First-principles data

Q: What does rev-vdW-DF2 give for an ordered monolayer of the alkyne C8H6 (R-C≡CH → RCC* + ½ H2, R = phenyl) on adsorbate-free RuAl(110) (remark: this kind of calculation missed its lab check; r2SCAN+rVV10's magnetism here may be an artefact)?
A: The most favorable packing density by energy per molecule (3.19 or 3.99) is 3.99 molecules/nm².

Q: What does DFT-HSE06 give for the Zn_In-Sn_In associate in bixbyite indium oxide (charge +1, spin 1/2, on the In site with 6 O at a mean 2.19 Å and the In site with 6 O at a mean 2.19 Å, about C1 symmetry, nucleus: O with 3 In at 2.17 to 2.27 Å, with the most spin) (remark: a lower, rearranged state exists)?
A: The smallest-magnitude principal value of the ¹⁷O hyperfine tensor is 74.3 MHz, the principal component of A(¹⁷O) with the second-largest magnitude is 74.9 MHz, the largest-magnitude principal value of the ¹⁷O hyperfine tensor is -291 MHz and the core-polarization contribution to the ¹⁷O isotropic hyperfine coupling constant is 106 MHz.